Compound & Symmetry & Case & Functional & Result & experiment \\
\hline
ScP2S4I & P4/mmm, No. 123 & under 4.5 GPa & DFT (PBEsol) & density of states within about 0.2 eV of the Fermi energy 0.271 states/eV per atom & - \\
MoZrSe2Te2 & - & 2D slab, in the ZrVSe2Te2 lattice & DFT (PBE) & density of states within about 0.2 eV of the Fermi energy 0.720 states/eV per atom & - \\
ordered Hf0.5Zr0.5N & P4/mmm, No. 123 & +0.8% (001) biaxial strain & optB88-vdW & density of states within about 0.2 eV of the Fermi energy 0.316 states/eV per atom; Fermi velocity averaged over the Fermi surface 9.906 10⁵ m/s & - \\
BiLiS3 & R-3c, No. 167 & - & DFT (PBEsol) & density of states within about 0.2 eV of the Fermi energy 0.731 states/eV per atom & - \\
MnSb & P63/mmc & - & r2SCAN meta-GGA & density of states within about 0.2 eV of the Fermi energy 0.426 states/eV per atom; Fermi velocity averaged over the Fermi surface 5.938 10⁵ m/s; DOS spin polarization near E_F 13.30 %; largest atomic spin magnetic moment 3.467 μ_B & ordered moment = 3.3 μB (powder, for Mn, 293 K, form factor extrapolated to H = 0, neutron diffraction) \\
SiC & R3m, No. 160 & under 6 GPa & DFT (PBE) & density of states within about 0.2 eV of the Fermi energy 0.143 states/eV per atom & - \\
AlZn2Cu3 & P4/mmm, No. 123 & - & PW91 & density of states within about 0.2 eV of the Fermi energy 0.234 states/eV per atom & - \\
NiPdSi & F-43m, No. 216 & - & r2SCAN meta-GGA & density of states within about 0.2 eV of the Fermi energy 0.558 states/eV per atom; Fermi velocity averaged over the Fermi surface 7.269 10⁵ m/s & - \\
MoMn2Si & Fm-3m & - & DFT-LDA & density of states within about 0.2 eV of the Fermi energy 0.487 states/eV per atom; Fermi velocity averaged over the Fermi surface 2.340 10⁵ m/s & - \\
VWO4 & Cmmm, No. 65 & (001) plane strained biaxially by +2%, remaining dimensions unchanged & DFT (PBEsol) & density of states within about 0.2 eV of the Fermi energy 0.560 states/eV per atom & - \\
ZrTi2CoSi4 & Pmm2 & - & DFT (PBEsol) & density of states within about 0.2 eV of the Fermi energy 0.548 states/eV per atom & - \\
ReMoS4 & R3m, No. 160 & under 3 GPa & vdW-DF-cx & density of states within about 0.2 eV of the Fermi energy 0.597 states/eV per atom & - \\